First-principles data

| Compound | Space group | Case | Method | Remark | Result |
|---|---|---|---|---|---|
| rhombohedral IrRu₃Sb₉Te₃ | R3 | temperature: 300, grain: 50 | Boltzmann equation in PBEsol | - | PBEsol-BTE ⟨κ_lat⟩ at 300 K 12.29 W/(m·K); smallest principal value of the PBEsol BTE lattice thermal conductivity tensor at 300 K 12.15 W/(m·K); lattice thermal conductivity anisotropy κ_max/κ_min at 300 K (PBEsol, BTE) 1.03; average phonon linewidth-to-frequency ratio at 300 K from the Boltzmann transport equation with PBEsol 0.27 %; fraction of lattice thermal conductivity due to wave-like tunneling at 300 K from the Boltzmann transport equation with PBEsol 0.77 %; average lattice thermal conductivity for a grain size of 50 nm at 300 K (BTE, PBEsol) 3.45 W/(m·K) |
| monoclinic GdLuO₄ | Cm | temperature: 300 | Boltzmann equation in PBEsol | without scattering by spins | PBEsol-BTE ⟨κ_lat⟩ at 300 K 14.13 W/(m·K); smallest principal value of the PBEsol BTE lattice thermal conductivity tensor at 300 K 12.42 W/(m·K); lattice thermal conductivity anisotropy κ_max/κ_min at 300 K (PBEsol, BTE) 1.23 |
| Ag2MgGeTe4 | I-4 | temperature: 300 | Boltzmann equation in PBEsol | - | PBEsol-BTE ⟨κ_lat⟩ at 300 K 1.09 W/(m·K); smallest principal value of the PBEsol BTE lattice thermal conductivity tensor at 300 K 1.07 W/(m·K); lattice thermal conductivity anisotropy κ_max/κ_min at 300 K (PBEsol, BTE) 1.03; average phonon linewidth-to-frequency ratio at 300 K from the Boltzmann transport equation with PBEsol 3.52 %; fraction of lattice thermal conductivity due to wave-like tunneling at 300 K from the Boltzmann transport equation with PBEsol 6.56 % |
| orthorhombic HfSnO₄ (hafnium tin oxide) | Cmmm | temperature: 300, grain: 20 | Boltzmann equation in PBEsol | - | PBEsol-BTE ⟨κ_lat⟩ at 300 K 28.79 W/(m·K); smallest principal value of the PBEsol BTE lattice thermal conductivity tensor at 300 K 22.31 W/(m·K); lattice thermal conductivity anisotropy κ_max/κ_min at 300 K (PBEsol, BTE) 1.83; average phonon linewidth-to-frequency ratio at 300 K from the Boltzmann transport equation with PBEsol 1.20 %; fraction of lattice thermal conductivity due to wave-like tunneling at 300 K from the Boltzmann transport equation with PBEsol 1.00 %; average lattice thermal conductivity for a grain size of 20 nm at 300 K (BTE, PBEsol) 8.84 W/(m·K) |
| tetragonal AgAlAuGaTe₄ | I4̄ | temperature: 300 | Boltzmann equation in PBEsol | - | PBEsol-BTE ⟨κ_lat⟩ at 300 K 1.04 W/(m·K); smallest principal value of the PBEsol BTE lattice thermal conductivity tensor at 300 K 0.94 W/(m·K); lattice thermal conductivity anisotropy κ_max/κ_min at 300 K (PBEsol, BTE) 1.16; average phonon linewidth-to-frequency ratio at 300 K from the Boltzmann transport equation with PBEsol 4.31 %; fraction of lattice thermal conductivity due to wave-like tunneling at 300 K from the Boltzmann transport equation with PBEsol 8.27 % |
| tetragonal AgGe₂O₁₂Sc₂Sr₂V | I4₁/acd | temperature: 300 | Boltzmann equation in PBEsol | - | PBEsol-BTE ⟨κ_lat⟩ at 300 K 1.30 W/(m·K); smallest principal value of the PBEsol BTE lattice thermal conductivity tensor at 300 K 1.26 W/(m·K); lattice thermal conductivity anisotropy κ_max/κ_min at 300 K (PBEsol, BTE) 1.10; average phonon linewidth-to-frequency ratio at 300 K from the Boltzmann transport equation with PBEsol 4.36 %; fraction of lattice thermal conductivity due to wave-like tunneling at 300 K from the Boltzmann transport equation with PBEsol 56.71 % |
| trigonal AlO₆ScTe | P312 | temperature: 300 | Boltzmann equation in PBEsol | - | PBEsol-BTE ⟨κ_lat⟩ at 300 K 12.26 W/(m·K); smallest principal value of the PBEsol BTE lattice thermal conductivity tensor at 300 K 9.96 W/(m·K); lattice thermal conductivity anisotropy κ_max/κ_min at 300 K (PBEsol, BTE) 1.35; average phonon linewidth-to-frequency ratio at 300 K from the Boltzmann transport equation with PBEsol 0.97 %; fraction of lattice thermal conductivity due to wave-like tunneling at 300 K from the Boltzmann transport equation with PBEsol 1.61 % |
| LiMgAlF6 | P312 | temperature: 300 | Boltzmann equation in PBEsol | - | PBEsol-BTE ⟨κ_lat⟩ at 300 K 6.58 W/(m·K); smallest principal value of the PBEsol BTE lattice thermal conductivity tensor at 300 K 6.48 W/(m·K); lattice thermal conductivity anisotropy κ_max/κ_min at 300 K (PBEsol, BTE) 1.05; average phonon linewidth-to-frequency ratio at 300 K from the Boltzmann transport equation with PBEsol 2.10 %; fraction of lattice thermal conductivity due to wave-like tunneling at 300 K from the Boltzmann transport equation with PBEsol 8.00 % |
| Ga3Rh5O12 | R3 | temperature: 300 | Boltzmann equation in PBEsol | - | PBEsol-BTE ⟨κ_lat⟩ at 300 K 24.47 W/(m·K); smallest principal value of the PBEsol BTE lattice thermal conductivity tensor at 300 K 24.43 W/(m·K); lattice thermal conductivity anisotropy κ_max/κ_min at 300 K (PBEsol, BTE) 1.00; average phonon linewidth-to-frequency ratio at 300 K from the Boltzmann transport equation with PBEsol 0.83 %; fraction of lattice thermal conductivity due to wave-like tunneling at 300 K from the Boltzmann transport equation with PBEsol 1.33 % |
| orthorhombic Zn₂Pt₂SnO₈ (zinc platinum tin oxide) | Pnnm | temperature: 300 | Boltzmann equation in PBEsol | - | PBEsol-BTE ⟨κ_lat⟩ at 300 K 13.78 W/(m·K); smallest principal value of the PBEsol BTE lattice thermal conductivity tensor at 300 K 6.19 W/(m·K); lattice thermal conductivity anisotropy κ_max/κ_min at 300 K (PBEsol, BTE) 4.25; average phonon linewidth-to-frequency ratio at 300 K from the Boltzmann transport equation with PBEsol 1.25 %; fraction of lattice thermal conductivity due to wave-like tunneling at 300 K from the Boltzmann transport equation with PBEsol 2.28 % |
| ZnGa4ON4 | R3m | temperature: 300, grain: 20 | Boltzmann equation in PBEsol | - | PBEsol-BTE ⟨κ_lat⟩ at 300 K 69.95 W/(m·K); smallest principal value of the PBEsol BTE lattice thermal conductivity tensor at 300 K 48.45 W/(m·K); lattice thermal conductivity anisotropy κ_max/κ_min at 300 K (PBEsol, BTE) 1.67; average phonon linewidth-to-frequency ratio at 300 K from the Boltzmann transport equation with PBEsol 0.48 %; fraction of lattice thermal conductivity due to wave-like tunneling at 300 K from the Boltzmann transport equation with PBEsol 0.15 %; average lattice thermal conductivity for a grain size of 20 nm at 300 K (BTE, PBEsol) 11.23 W/(m·K) |